Calculated properties

| compound | space group | functional | result |
|---|---|---|---|
| Pd₅Ag | Pmmn | DFT (r2SCAN) | states at the Fermi level 1.13 per eV per atom |
| Sc3MgAg4 | P4/mmm | DFT (r2SCAN) | field gradient Vzz (Mg) -0.40 ×10²¹ V/m²; field gradient's asymmetry (Mg) 0.00; quadrupole coupling size (Mg) 1.94 MHz; highest NQR line (Mg) 0.583 MHz |
| NaSr₂InCl₈ | P2/m | hybrid DFT (HSE06) | calculated band gap 4.84 eV |
| La₂AgSn | P2₁/m | DFT (r2SCAN) | resistivity times mean free path along worst axis 58.4 ×10⁻¹⁶ Ω m²; spin polarisation of current 54 % |